DFT results

With HSE, we obtain for monoclinic Na3LiMn2Br4Cl4 (#6) a computed bandgap of 4.78 eV.